Simulation summary

We ran rev-vdW-DF2 on Ir(acac)3 adsorbed on Ir(111) precovered with 3.1 C2H5 per nm² (1.61 nm² cell, acac: acetylacetonate) and found that its total net Bader charge summed over the adsorbate atoms is -0.48 e, its ΔWF on adsorption is -1.14 eV and its upper end of the adsorbate's harmonic vibrational spectrum is 3108 cm^-1.

When CH₃O adsorbed on CH₂CHCHCH₂-precovered Mo(110) with 1.8 CH₂CHCHCH₂ per nm² (1.12 nm² cell) is calculated with rev-vdW-DF2 (remark: the layer has a lower arrangement that the search missed), the total net Bader charge summed over the adsorbate atoms is -0.64 e, the ΔWF on adsorption is -0.35 eV and the upper end of the adsorbate's harmonic vibrational spectrum is 2990 cm^-1.

When Al(CH₃)₂ on Al-terminated NiAl(100) is calculated with rev-vdW-DF2, the total net Bader charge summed over the adsorbate atoms is -0.43 e, the adsorption-induced work function change at a coverage of one adsorbate per 1.0 nm² is -0.03 eV and the upper end of the adsorbate's harmonic vibrational spectrum is 3009 cm^-1.

We ran rev-vdW-DF2 on Rh(EtCp)(chd) adsorbed on Rh(211) precovered with 7.3 CO per nm² (1.78 nm² cell, chd: 1,3-cyclohexadiene) and found that its total net Bader charge summed over the adsorbate atoms is 0.70 e, its ΔWF on adsorption is -1.34 eV and its upper end of the adsorbate's harmonic vibrational spectrum is 3126 cm^-1.

We ran rev-vdW-DF2 on CHOH on Ru(10-15) precovered with C6H10 (2,3-dimethylbutadiene) at 1.2 per nm² (1.69 nm² cell, dmbd: 2,3-dimethylbutadiene) and found that its total net Bader charge summed over the adsorbate atoms is -0.31 e, its ΔWF on adsorption is 0.08 eV and its upper end of the adsorbate's harmonic vibrational spectrum is 3304 cm^-1.